DFT results

PET-OMat-S (machine-learned potential) run on SrLaPd₄Ge₄ (space group P4/mmm, tetragonal), superlattice period 1 + 1 finished: shear modulus (Hill average) = 30.23 GPa, Young's modulus (Hill average) = 81.00 GPa, Poisson's ratio (Hill average) = 0.340, longitudinal speed of sound in a polycrystal = 4.003 km/s, transverse speed of sound in a polycrystal = 1.972 km/s, elastic Debye temperature = 242.3 K
PET-OMat-S (machine-learned potential) run on CoRhNi₂Cu₂ (space group P3m1, trigonal), superlattice period 1 + 1 finished: shear modulus (Hill average) = 79.30 GPa, Young's modulus (Hill average) = 207.6 GPa, elastic constant C11 = 319.2 GPa, elastic constant C12 = 130.3 GPa, elastic constant C13 = 103.9 GPa, elastic constant C33 = 315.9 GPa
PET-OMAD-S+D3(BJ) (machine-learned potential) run on Mo2W2S4Se3Te (space group Pm), 1 + 1 superlattice finished: shear modulus (Hill average) = 47.25 GPa, Young's modulus (Hill average) = 117.5 GPa, highest zone-centre vibration of the computed cell = 417.1 cm⁻¹, Poisson's ratio (Hill average) = 0.244
Stillinger-Weber (force field) run on Cd2Zn2TeSe2S (space group R3m), 1 + 1 superlattice finished: shear modulus (Hill average) = 32.47 GPa, Young's modulus (Hill average) = 83.89 GPa, elastic constant C11 = 118.2 GPa, elastic constant C12 = 48.83 GPa, elastic constant C13 = 39.76 GPa, elastic constant C33 = 112.2 GPa
PET-OMAD-S (machine-learned potential) run on IrPd (space group Pmmm, orthorhombic), superlattice period 3 + 3 finished: shear modulus (Hill average) = 123.7 GPa, Young's modulus (Hill average) = 320.8 GPa, Poisson's ratio (Hill average) = 0.297, longitudinal speed of sound in a polycrystal = 4.959 km/s, transverse speed of sound in a polycrystal = 2.665 km/s, elastic Debye temperature = 365.5 K
MACE-MPA-0 (machine-learned potential) run on LaCeBr6 (space group P-6) finished: shear modulus (Hill average) = 14.04 GPa, Young's modulus (Hill average) = 35.14 GPa, elastic constant C11 = 33.31 GPa, elastic constant C12 = 9.48 GPa, elastic constant C13 = 24.05 GPa, elastic constant C33 = 52.85 GPa
PET-MAD-S 1.6 (machine-learned potential) run on In₂Ga₂P₂SbAs (space group P3m1, trigonal), superlattice period 1 + 1 finished: shear modulus (Hill average) = 29.43 GPa, Young's modulus (Hill average) = 75.60 GPa, elastic constant C11 = 95.93 GPa, elastic constant C12 = 39.81 GPa, elastic constant C13 = 31.43 GPa, elastic constant C33 = 131.9 GPa
MACE-MPA-0 (machine-learned potential) run on Pt₂NiPdSi₂ (space group P4̄m2, tetragonal), superlattice period 1 + 1 finished: shear modulus (Hill average) = 50.42 GPa, Young's modulus (Hill average) = 137.7 GPa, Poisson's ratio (Hill average) = 0.365, longitudinal speed of sound in a polycrystal = 4.579 km/s, transverse speed of sound in a polycrystal = 2.108 km/s, elastic Debye temperature = 287.3 K
Stillinger-Weber (force field) run on CdHgZn₂Te₄ (space group P3m1, trigonal), superlattice period 1 + 1 finished: shear modulus (Hill average) = 18.69 GPa, Young's modulus (Hill average) = 49.67 GPa, elastic constant C11 = 80.58 GPa, elastic constant C12 = 37.86 GPa, elastic constant C13 = 31.89 GPa, elastic constant C33 = 71.54 GPa
MACE-MPA-0 (machine-learned potential) run on MgCdSi₂As₂P₂ (space group C2, monoclinic), superlattice period 1 + 1 finished: shear modulus (Hill average) = 26.63 GPa, Young's modulus (Hill average) = 71.36 GPa, highest zone-centre vibration of the computed cell = 422.8 cm⁻¹, Poisson's ratio (Hill average) = 0.340, longitudinal speed of sound in a polycrystal = 5.461 km/s, transverse speed of sound in a polycrystal = 2.691 km/s
SevenNet-0 (machine-learned potential) run on MnCoAs₂P₂ (space group P2/m, monoclinic), superlattice period 1 + 1 finished: shear modulus (Hill average) = 45.07 GPa, Young's modulus (Hill average) = 124.0 GPa, highest zone-centre vibration of the computed cell = 363.3 cm⁻¹, Poisson's ratio (Hill average) = 0.376, longitudinal speed of sound in a polycrystal = 6.028 km/s, transverse speed of sound in a polycrystal = 2.685 km/s
MACE-MPA-0 (machine-learned potential) run on Sb₃AlAs₂P₂ (space group Pm, monoclinic), superlattice period 2 + 2 finished: shear modulus (Hill average) = 15.10 GPa, Young's modulus (Hill average) = 40.46 GPa, Poisson's ratio (Hill average) = 0.340, longitudinal speed of sound in a polycrystal = 3.490 km/s, transverse speed of sound in a polycrystal = 1.719 km/s, elastic Debye temperature = 197.7 K
SevenNet-0 (machine-learned potential) run on Li2MgAg (space group Pmmm), 3 + 3 superlattice finished: shear modulus (Hill average) = 10.03 GPa, Young's modulus (Hill average) = 27.04 GPa, Poisson's ratio (Hill average) = 0.348, longitudinal speed of sound in a polycrystal = 3.592 km/s, transverse speed of sound in a polycrystal = 1.733 km/s, elastic Debye temperature = 220.6 K
PBE run on KAgTa₂O₆ (space group P4/mmm, tetragonal), superlattice period 1 + 1 finished: shear modulus (Hill average) = 89.38 GPa, Young's modulus (Hill average) = 232.7 GPa, Poisson's ratio (Hill average) = 0.302, longitudinal speed of sound in a polycrystal = 6.354 km/s, transverse speed of sound in a polycrystal = 3.385 km/s, elastic Debye temperature = 480.4 K
PET-OMat-S (machine-learned potential) run on CoPt₂Ni (space group Pmmm, orthorhombic) finished: shear modulus (Hill average) = 94.02 GPa, Young's modulus (Hill average) = 242.0 GPa, highest zone-centre vibration of the computed cell = 224.7 cm⁻¹, Poisson's ratio (Hill average) = 0.287, longitudinal speed of sound in a polycrystal = 4.469 km/s, transverse speed of sound in a polycrystal = 2.442 km/s
PET-OMat-S (machine-learned potential) run on RuPtNi₂Si₄ (space group Pm, monoclinic), superlattice period 1 + 1 finished: shear modulus (Hill average) = 68.62 GPa, Young's modulus (Hill average) = 182.1 GPa, highest zone-centre vibration of the computed cell = 458.2 cm⁻¹
PET-OMat-S (machine-learned potential) run on ZnHgS₂ (space group P3m1, trigonal) finished: shear modulus (Hill average) = 23.84 GPa, Young's modulus (Hill average) = 62.88 GPa, elastic constant C11 = 84.69 GPa, elastic constant C12 = 42.16 GPa, elastic constant C13 = 39.10 GPa, elastic constant C33 = 114.0 GPa
PBEsol run on RbAu₃PBr (space group P3m1, trigonal) finished: shear modulus (Hill average) = 8.48 GPa, Young's modulus (Hill average) = 21.63 GPa, elastic constant C11 = 42.87 GPa, elastic constant C12 = 18.36 GPa, elastic constant C13 = 10.05 GPa, elastic constant C33 = 12.90 GPa
PET-OMat-S (machine-learned potential) run on Ni₂SeS (space group P6̄m2, hexagonal), superlattice period 1 + 1 finished: shear modulus (Hill average) = 16.35 GPa, Young's modulus (Hill average) = 46.89 GPa, highest zone-centre vibration of the computed cell = 223.8 cm⁻¹, Poisson's ratio (Hill average) = 0.434, longitudinal speed of sound in a polycrystal = 4.617 km/s, transverse speed of sound in a polycrystal = 1.576 km/s
PET-OMat-S (machine-learned potential) run on Zr6AlSn (space group Pm-3) finished: shear modulus (Hill average) = 40.27 GPa, Young's modulus (Hill average) = 105.6 GPa, elastic constant C11 = 165.2 GPa, elastic constant C12 = 57.29 GPa, elastic constant C44 = 33.06 GPa, Poisson's ratio (Hill average) = 0.311
MACE-MPA-0 (machine-learned potential) run on InGaNAs (space group Pmm2, orthorhombic) (remark: doubtful: it relaxed to a cell whose proportions differ from the given one's by over 8%) finished: shear modulus (Hill average) = 21.67 GPa, Young's modulus (Hill average) = 59.31 GPa
SevenNet-l3i5 (machine-learned potential) run on Co₂Zn₂O₂TeSe (space group P3m1, trigonal), superlattice period 1 + 1 finished: shear modulus (Hill average) = 16.22 GPa, Young's modulus (Hill average) = 45.47 GPa, elastic constant C11 = 95.19 GPa, elastic constant C12 = 68.66 GPa, elastic constant C13 = 60.87 GPa, elastic constant C33 = 125.0 GPa
PET-MAD-S 1.6+D3(BJ) (machine-learned potential) run on SbAsSSeI₂ (space group P2₁, monoclinic), superlattice period 2 + 2 finished: shear modulus (Hill average) = 9.16 GPa, Young's modulus (Hill average) = 23.07 GPa, Poisson's ratio (Hill average) = 0.260
PET-MAD-S 1.6 (machine-learned potential) run on Mg₂Zn₂S₂SeTe (space group Pm, monoclinic), superlattice period 1 + 1 finished: shear modulus (Hill average) = 22.76 GPa, Young's modulus (Hill average) = 59.96 GPa, highest zone-centre vibration of the computed cell = 360.9 cm⁻¹, Poisson's ratio (Hill average) = 0.317, longitudinal speed of sound in a polycrystal = 4.691 km/s, transverse speed of sound in a polycrystal = 2.429 km/s